First-principles data

amorphous Ti35Si22N43 / r2SCAN (remark: not checked against measurements; a learned potential made the glass) / mean number of N neighbors of a Si atom (within 2.2 Å) 2.0